First-principles data

## Co [Fm-3m], Mn_Co-H_i pair, 108-site supercell, pair separation 3.95 Å, 1 common host neighbor, H coordinated by 6 Co
r2SCAN meta-GGA results
atomic magnetic moment of manganese: 3.43 μB
atomic magnetic moment of hydrogen: 0.02 μB

## NbSi2 [P6222], Mn on the Nb site
PBEsol on r2SCAN geometries results
atomic magnetic moment of manganese: 0.85 μB